First-principles data

When ScAg2In4 (P4/mmm) is calculated with r2SCAN, the shear modulus is 30 GPa and the Young's modulus is 80 GPa.
We ran r2SCAN on TaW2 (I4/mmm) and found that its shear modulus is 128 GPa and its Young's modulus is 334 GPa.
We ran r2SCAN on Mn$_{6}$Rh$_{6}$Ga$_{3}$Ge (R$\bar{3}$m, no. 166) and found that its shear modulus is 58 GPa and its Young's modulus is 154 GPa.
We ran r2SCAN on Sc$_{4}$RuAl$_{3}$ (Im$\bar{3}$m, no. 229) and found that its shear modulus is 61 GPa and its Young's modulus is 152 GPa.